First-principles data

crystal  space group  method  net magnetic moment [μB/atom]
BaF  Fddd  r2SCAN meta-GGA  0.0
tungsten(IV) oxide (WO2)  I4_1md, no. 109  r2SCAN meta-GGA  0.0
RbAgOsCl6  P1  r2SCAN+rVV10  0.0
La3PN  P2_1/m, no. 11  r2SCAN+rVV10  0.0
Sr7Ca2  P-31m, no. 162  r2SCAN meta-GGA  0.0
Ba2AuSi  R3m, no. 160  r2SCAN+rVV10  0.0
LuNb6Cl18  R-3  r2SCAN+rVV10  0.0
Ti5VNi4  Pmma, no. 51  r2SCAN meta-GGA  0.1